First-principles data

crystal & functional & C–N distance in the transition state, breaking bond [Å] & absolute value of the transition-state imaginary frequency, frozen slab [cm^-1] & net adsorbate charge at the transition state from Bader analysis [e] & ZPE correction to E$_a$,fwd [eV] \\
\hline
*CH$_3$N → *CH$_3$ + *N on NiAl(100) (Al-terminated) & rev-vdW-DF2 & 2.07 & 589 & -2.04 & -0.15 \\